DFT results

the gas-phase silylation NiCl2 + SiH2Cl2 → Ni(SiHCl2)Cl + HCl was studied in ωB97X-D3(BJ), where its Ni–Cl interatomic distance for the bond that reacts in the first reactant equals 2.07 Å, its Mayer bond order (MBO) of the reactive Ni–Cl bond in the first reactant equals 1.15, its Ni Hirshfeld charge (first reactant) equals 0.41 e, its length of the reacting H–Si bond in the second reactant equals 1.47 Å and its second-reactant Mayer bond order for the H–Si bond that undergoes reaction equals 0.94.